Crystal & Symmetry & Case & Functional & Remark & Electron band mass [mₑ] \\
\hline
ZrHfGe$_2$O$_8$ & P$\bar{1}$, triclinic & - & r2SCAN meta-GGA & - & 0.51 \\
Cu2ZnSiS3Se & Ama2 & - & DFT (PBEsol) & - & 0.17 \\
SbAt$_3$ & R$\bar{3}$, rhombohedral & sheet, 3 layers & v2-sregTM & - & 0.24 \\
LiCN4H2O & P-1 & sheet, 2 layers & rVV10 & - & 4.93 \\
Ca6S5 & C2/m & - & HISS & doubtful & 0.58 \\
Sn$_4$ZrS$_2$Se$_8$ & Cm, monoclinic & - & HSE06+D3(BJ) & - & 0.58 \\
Al$_2$Ga$_3$P$_2$Sb$_3$ & Cm, monoclinic & - & DFT (PBEsol) & - & 0.25 \\
SnCa$_2$Te$_3$ & P$\bar{3}$m1, trigonal & - & optB86b-vdW & - & 0.22 \\
Pt$_2$HfS$_3$Se$_3$ & Cm, monoclinic & - & SCAN+rVV10 & - & 0.47 \\
TiS$_3$ & Cmcm, orthorhombic & sheet, 1 layer & r²SCAN+D3(BJ) & - & 0.62 \\
BeHg3S4 & I-42m & - & DFT (PBEsol) & - & 0.07 \\
Sn$_4$HfS$_9$Se & Cm, monoclinic & - & r²SCAN+D3(BJ)-ATM & doubtful & 0.86 \\
BiTeCl & P6$_3$mc, hexagonal & sheet, 2 layers & r²SCAN+D3(BJ) & - & 0.18 \\
Sn2PbP2Se6 & P-3 & - & TM & doubtful: the cell isn't fully relaxed & 0.36 \\
AuLaS$_2$ & C2/m, monoclinic & - & HSE06 hybrid DFT & - & 0.44 \\
AsSeCl & C2/m, monoclinic & - & PBEsol+D3 & - & 0.29 \\
NiO$_2$ & P6$_3$mc, hexagonal & - & rVV10 & doubtful: it relaxed to a cell whose proportions differ from the given one's by over 8% & 0.77 \\
Cu4Ge2Se5S & P1 & - & HSE06 hybrid DFT & - & 0.11 \\
Ga2S2Te & Cc & - & DFT (PBEsol) & - & 0.25 \\
CuS$_2$C$_2$O$_6$F$_6$ & P$\bar{1}$, triclinic & sheet, 1 layer & rVV10 & doubtful & 2.71 \\
V$_2$Ca$_2$O$_7$ & C2/m, monoclinic & - & DFT (PBEsol) & - & 1.92 \\
CdLiAgSiSe$_2$S$_2$ & P1, triclinic & - & DFT (PBEsol) & - & 0.20 \\
AlIn$_4$P$_5$ & I$\bar{4}$m2, tetragonal & - & MGGAC & - & 0.19 \\
Y$_3$Ca$_3$As$_2$PS$_3$ & Cm, monoclinic & - & r2SCAN meta-GGA & doubtful & 0.31 \\